vacancy on the Si site near the Al₂O₃-on-4H-SiC(0001) interface, 0.8 Å into 4H-SiC from interface 1, the Si face (0001) against Al₂O₃, site bonded to 3 C + 1 O; TASK (remark: one site in one model; the defect moves or rebonds away from this site; not converged with the cell's size; the same calculation in HSE06 missed its lab check); E(+2/-4) − EV in terms of the 4H-SiC valence band edge: 1.19 eV
a Si dangling bond (backed by three C) with N in place of the Si near the interface of SiO2 on the polar faces of 4H-SiC (model 3), 0.7 Å into the 4H-SiC from interface 1, the Si face, (0001), of 4H-SiC against SiO2; HSE06 (remark: one site in one model; one charge is only metastable; the defect moves or rebonds away from this site; this method missed its lab check); E(+2/+1) − EV in terms of the 4H-SiC valence band edge: -0.24 eV